formula; space group; case; theory; remark; result
RuRh4; C2/m; neutral Ru-on-Rh antisite, 30-atom cell, Rh-rich; HSE06; doubtful: it includes the strain energy of another functional's geometry; formation enthalpy -0.06 eV
monoclinic Ba3La3As2PSe3; Cm; -; B3PW91; -; ΔH_mix relative to BaLaPSe (R3m) and BaLaAsSe (R3m) 0.659 meV/atom
tetragonal cesium strontium chloride; -; -; PBEsol+D4+SOC; -; calculated smallest direct gap 5.222 eV
Ga4PAs2Sb; P-4m2; neutral Ga vacancy (next to 2 As and 2 Sb), 32-atom cell, from the pure elements; r²SCAN; doubtful; formation enthalpy 2.43 eV
orthorhombic SrSO2; Aea2; -; MS1; -; volume per atom 16.9 A^3/atom
Ga3Al4PAs6; Cm; neutral Al-on-Ga antisite (next to 2 As and 2 P), 28-atom cell; LDA; -; "calculated maximum bandgap in the neighbourhood of the Fermi energy 1.416 eV; calculated HOMO-LUMO energy gap ΔE_HL 1.416 eV"
monoclinic In6NAs5; Cm; Sn_{As} (site 2 of 3), sublattice concentration 1/15; HSE06; doubtful; "net magnetic moment of the simulation cell (spin only) 0.500 μ_B; maximum local spin moment 0.135 μ_B"
monoclinic Pb6S4SeTe; Cm; -; B1WC; -; "calculated maximum bandgap in the neighbourhood of the Fermi energy 1.589 eV; calculated HOMO-LUMO energy gap ΔE_HL 1.589 eV"